DFT results

GGA-PBE predicts that 2H-SiC [P63mc] (hexagonal wurtzite as starting point) (remark: doubtful: it includes the strain energy of another functional's geometry) has a ΔE (vs. P63mc phase) of 4.23 meV per atom.